First-principles data

When Au2SrSnCl6 (R-3) is calculated with PBEsol, the orientationally averaged effective hole mass (harmonic average) is 2.188 m₀ and the maximum phonon frequency at Γ (simulation cell) is 250.5 cm-1.
We ran LDA+U on Sc2ZnHfO6 (R3) (remark: doubtful) and found that its orientationally averaged effective hole mass (harmonic average) is 2.054 m₀.
We ran r²SCAN+D3(BJ) on GaBr2I (C2/m) (remark: doubtful) and found that its orientationally averaged effective hole mass (harmonic average) is 8.882 m₀.
We ran r²SCAN on Cu2MgSnS2Se2 (C2) and found that its orientationally averaged effective hole mass (harmonic average) is 0.303 m₀.
We ran PBEsol on Cu2ZnSiO4 (C2/m) (remark: doubtful) and found that its orientationally averaged effective hole mass (harmonic average) is 2.078 m₀.
When Mg2ZnCdTe4 (I-4) is calculated with PBEsol, the orientationally averaged effective hole mass (harmonic average) is 0.289 m₀, the Hill shear modulus is 14.36 GPa, the aggregate Young's modulus Y (VRH) is 38.52 GPa, the elastic stiffness constant C11 is 52.46 GPa and the elastic stiffness constant C12 is 34.30 GPa.
We ran AM05 on NaLiAg2HfS4 (P-42m) (remark: doubtful) and found that its orientationally averaged effective hole mass (harmonic average) is 0.904 m₀.
We ran HSE06+D3(BJ) on Hf2ZrS5Se (Cm) and found that its orientationally averaged effective hole mass (harmonic average) is 0.584 m₀.
We ran HISS on In5GaAlAsSb6 (Cm) and found that its orientationally averaged effective hole mass (harmonic average) is 0.225 m₀ and its mixing enthalpy with respect to Imm2 Ga6AlAsSb6 and Imm2 In6AlAsSb6 is 3.242 meV per atom.
When Ba2ZnAsSb (P2_1/m) is calculated with rev-vdW-DF2 (remark: doubtful: the gap is so narrow that the bands may be inverted), the orientationally averaged effective hole mass (harmonic average) is 0.134 m₀.
When RbAlS2 (Ama2) is calculated with PBEsol (remark: doubtful), the orientationally averaged effective hole mass (harmonic average) is 2.247 m₀.
We ran MS0 on BaCd2C3N6 (C2/m) and found that its orientationally averaged effective hole mass (harmonic average) is 0.961 m₀.